With r2SCAN+rVV10, we obtain for a film of TaMoN(001) on AlF3(01-12) a shortest nearest-neighbour distance across the interface of 2.11 angstrom and an interface dipole Δ of -3.75 eV.

Calculations on a film of NbAs(101) on SiSe2(010) with r2SCAN+rVV10 (remark: this method failed a lab check: work of separation) yield a separation work of 1.03 J/m^2.

Calculations on the Fe(110)–1L-WS2 interface with r2SCAN+rVV10 with HSE06 band edges (remark: this method failed a lab check: a barrier's change between two contacts, against spectra) yield a Schottky barrier height for electrons of 0.779 eV and a Schottky barrier height for holes of 1.29 eV.

With r2SCAN+rVV10, we obtain for I4/mcm W5Si3(100) on I41/amd ThSiO4(110) a shortest nearest-neighbour distance across the interface of 2.07 angstrom and an interface dipole Δ of 0.463 eV.